{"formula": "BaZn2O3", "sg": "Immm", "case": "negative charge carriers (e⁻)", "xc": "r2SCAN + SOC", "S (900 K, doping 1e+18 cm⁻³) [μV K⁻¹]": -495, "S (900 K, doping 1e+19 cm⁻³) [μV K⁻¹]": -300, "S (900 K, doping 1e+20 cm⁻³) [μV K⁻¹]": -127}